Computed values

Formula  Symmetry  System  Method  Remark  Result
Ga4As2BiP  #82  -0.8% biaxial strain in the (110) plane  GFN1-xTB (tight binding)  -  lowest zone-center optical phonon frequency (negative if imaginary) 46.37 cm⁻¹
La7In  Fm-3m  +4.5% uniaxial strain along [110], other dimensions held  PET-MAD-S 1.6 (machine-learned potential)  -  lowest zone-center optical phonon frequency (negative if imaginary) -41.13 cm⁻¹
MoSi2C3  #44  -  DFT (PBEsol)  -  lowest zone-center optical phonon frequency (negative if imaginary) 175.8 cm⁻¹
MnRu2As  #225  -  DFT-LDA  -  lowest zone-center optical phonon frequency (negative if imaginary) 187.3 cm⁻¹
PbSi2Ge3  #44  -  r2SCAN meta-GGA  -  lowest zone-center optical phonon frequency (negative if imaginary) 52.15 cm⁻¹; mean κ_lat (T = 300 K) 19.77 W/(m·K); direction-averaged lattice contribution to the thermal conductivity at 300 K with every element isotopically pure 21.21 W/(m·K)
TiNiCo4  F-43m  on the lattice of TiIrCo4  r2SCAN meta-GGA  doubtful  lowest zone-center optical phonon frequency (negative if imaginary) 27.18 cm⁻¹
HfMoN  #129  -  SG4  -  lowest zone-center optical phonon frequency (negative if imaginary) 124.8 cm⁻¹
LaNiCuGa  #160  -3% uniaxial strain along [1-100]  MACE-MPA-0 (machine-learned potential)  -  lowest zone-center optical phonon frequency (negative if imaginary) 70.16 cm⁻¹
YGa3N4  #25  -  DFT (PBEsol)  -  lowest zone-center optical phonon frequency (negative if imaginary) 109.1 cm⁻¹; average ε_∞ 6.763; n_∞ (orientational average) 2.601
CdHg2ZnTe4  #115  -  DFT-LDA  -  lowest zone-center optical phonon frequency (negative if imaginary) 25.17 cm⁻¹
AlB3NAs3  #6  -  PET-OMat-S (machine-learned potential)  -  lowest zone-center optical phonon frequency (negative if imaginary) -144.9 cm⁻¹
Zr3SiSe  Cmcm  +0.8% biaxial strain in the (001) plane  r2SCAN meta-GGA  -  lowest zone-center optical phonon frequency (negative if imaginary) 79.44 cm⁻¹
1T-HfSe2  P-3m1  +0.8% uniaxial strain along [1-100]  rVV10  -  lowest zone-center optical phonon frequency (negative if imaginary) 82.44 cm⁻¹
Ba2CaSeO6  Fm-3m  -  DFT (PBEsol)  -  lowest zone-center optical phonon frequency (negative if imaginary) 111.7 cm⁻¹; average ε_∞ 4.229; n_∞ (orientational average) 2.056; Δn (n_e − n_o) 0.000
Zr3TaC2N2  #166  +3% biaxial strain in the (0001) plane, other dimensions held  r2SCAN meta-GGA  -  lowest zone-center optical phonon frequency (negative if imaginary) 99.37 cm⁻¹
TiSi  #123  -  r2SCAN meta-GGA  -  lowest zone-center optical phonon frequency (negative if imaginary) 227.2 cm⁻¹